PtGaSn (space group P4/nmm); r2SCAN+rVV10; formation energy from the elements: -0.52 eV atom⁻¹
elemental thallium (Tl) (space group Fm$\bar{3}$m), non-spin-polarized; r2SCAN+rVV10; formation energy from the elements: 0.02 eV atom⁻¹
NaAg$_3$TiTe$_4$ (space group P$\bar{4}$3m); the study of doping limits (r2SCAN+rVV10, against HSE06's band edges); n-type doping limit below the CBM: 1.07 eV; p-type Fermi-level pinning energy above the valence-band maximum: 0.00 eV; lower of the two doping limits, each measured into the gap from its band edge: 0.00 eV
Cs$_2$CdSe$_2$ (space group Ibam); rev-vdW-DF2; crystal density: 4.66 g/cm3; ΔE vs. competing phases: -36 meV atom⁻¹
Co6H (space group P-3m1); r²SCAN; B$_0$: 203 GPa
L12 VPd$_3$(111) surface; RPBE; energy of hydrogen adsorption with the revised Perdew–Burke–Ernzerhof (RPBE) functional: -0.36 eV; energy of nitrogen adsorption with the revised Perdew–Burke–Ernzerhof (RPBE) functional: -0.14 eV; difference in energy of adsorption (H minus N) at the GGA-RPBE level: -0.227 eV
RuRh$_2$(103) surface (space group I4/mmm); RPBE; *CO adsorption energy ΔE from RPBE: -1.717 eV
AlSiP$_3$ (space group Pnma); the study of doping limits (r2SCAN+rVV10, against HSE06's band edges); n-type doping limit below the CBM: -0.37 eV; p-type Fermi-level pinning energy above the valence-band maximum: -0.14 eV